Computed values

Cr3Zn2O8 (P-1, No. 2) by r²SCAN+U => net magnetic moment 0.46 μB per atom